Computed values

HSE06 predicts that a pair made of an Al-for-Zr substitution and a Ta-for-Hf substitution (AlZr–TaHf) in hafnium zirconate (HfZrO4) (space group Pc) (alloy with ordered site occupancies, energetically preferred defect structure taken separately for each charge) (remark: not checked against measurements) has a lowest diagonal component of the elastic dipole tensor in its principal axes, for charge state -2 and a Fermi level at the valence band edge (positive if it swells the crystal) of -4.7 eV, an intermediate principal component of the defect elastic dipole in charge state -2, Fermi energy at the valence-band maximum, positive for a defect that expands the host of 0.0 eV and an elastic dipole tensor, max. principal value (q = -2, EF at VBM, > 0 for expansion) of 9.9 eV. r2SCAN gives a pair made of a Hf-for-Al substitution and a N-for-O substitution (HfAl–NO) in rhombohedral lanthanum aluminum oxide (space group R-3c) (charge-state-specific ground-state geometry) (remark: rough, as the host's stress is far from linear; not checked against measurements) a lowest eigenvalue of the elastic dipole tensor in charge state 0 (positive for lattice expansion) of 19.4 eV, an intermediate eigenvalue of the elastic dipole tensor in charge state 0 (positive for lattice expansion) of 20.0 eV and a maximum eigenvalue of the elastic dipole tensor Pij for q = 0 (positive = expansive) of 27.5 eV.